Computed values

Formula, Symmetry, Functional, me* [mₑ]
orthorhombic BeCu2SiS4, Ama2, DFT-LDA, 0.47